- B3 zinc monoxide, neutral native zinc interstitial, supercell of 32 atoms: DFT-PBE largest shift of a host atom 0.204 Å
- Ga2InN3 in Cm, no. 8, neutral interstitial copper atom, supercell of 24 atoms: DFT-PBEsol largest shift of a host atom 0.113 Å
- Li2Se (dilithium selenide) in Immm, no. 71, neutral interstitial copper atom, 24-atom supercell at +0.5% (110) epitaxial strain: DFT-PBE largest shift of a host atom 0.028 Å
- ordered GaAs0.5Sb0.5 in P3m1, no. 156, neutral native gallium interstitial, supercell of 36 atoms: DFT-r2SCAN largest shift of a host atom 0.133 Å
- Be (beryllium) in P6_3/mmc, no. 194, neutral interstitial boron atom, supercell of 72 atoms: DFT-PBEsol largest shift of a host atom 0.440 Å
- wurtzite boron nitride, neutral interstitial hydrogen atom, 48-atom supercell at +2.4% (0001) epitaxial strain: DFT-PBE largest shift of a host atom 0.430 Å
- GeSiN2O in Cc, neutral N interstitial, 30-atom cell: DFT (LDA) largest shift of a host atom 1.454 Å
- 2H-WSe2 in P63/mmc, neutral W interstitial, 24-atom cell: rev-vdW-DF2 (remark: doubtful: the cells may differ in a second way, such as a distortion that only some of them made, so their differences needn't come from the stated change) largest shift of a host atom 1.236 Å
- smithsonite (zinc(II) carbonate) in R-3c, no. 167, neutral native carbon interstitial, supercell of 40 atoms: DFT-r2SCAN largest shift of a host atom 0.737 Å
- ordered YTa0.5Nb0.5O4 in C2, no. 5, neutral interstitial hydrogen atom, supercell of 24 atoms: DFT-r2SCAN largest shift of a host atom 0.274 Å
- PtSSe in P-3m1, no. 164, neutral interstitial hydrogen atom, supercell of 24 atoms: PBE+D3(BJ) largest shift of a host atom 0.458 Å
- ordered Sn1.5Ge1.5N4 in R-3m, no. 166, neutral native nitrogen interstitial, supercell of 28 atoms: DFT-PBEsol largest shift of a host atom 0.521 Å
- SnP3 (tin triphosphide) in R-3m, no. 166, neutral phosphorus vacancy, supercell of 32 atoms: DFT-PBEsol largest shift of a host atom 1.043 Å
- ordered Ta0.75Nb0.25NO in Cm, no. 8, neutral oxygen vacancy (site 4 of 4), supercell of 36 atoms: DFT-r2SCAN largest shift of a host atom 0.171 Å
- GeSi2O6 in C2, no. 5, neutral native silicon interstitial, supercell of 36 atoms: DFT-PBEsol largest shift of a host atom 1.691 Å
- Si2CGe in R3m, neutral Ge interstitial, 28-atom cell: DFT-PBEsol largest shift of a host atom 1.655 Å
- ReO3-type tungstia, neutral interstitial hydrogen atom, supercell of 32 atoms: DFT-PBE largest shift of a host atom 0.005 Å
- WHfN2 in P-6m2, no. 187, neutral interstitial carbon atom, supercell of 36 atoms: DFT-PBE largest shift of a host atom 0.828 Å
- SnTiS3Se in P3m1, no. 156, neutral native sulfur interstitial, supercell of 24 atoms: PBE+D3(BJ) largest shift of a host atom 0.336 Å
- Al2GaIn3As6 in P3m1, no. 156, neutral interstitial hydrogen atom, supercell of 36 atoms: DFT-r2SCAN largest shift of a host atom 0.569 Å
- Li2IrReO6 in R3, neutral O interstitial, 40-atom cell: DFT-PBEsol largest shift of a host atom 0.678 Å
- NaMg4Sc in F-43m, neutral C interstitial, 24-atom cell: DFT-PBEsol largest shift of a host atom 0.609 Å
- Zn2CdTe3 in P3m1, no. 156, neutral interstitial fluorine atom, supercell of 24 atoms: DFT-r2SCAN largest shift of a host atom 0.612 Å
- PdCrO2 in C2/m, neutral B interstitial, 32-atom cell: DFT (LDA) largest shift of a host atom 1.530 Å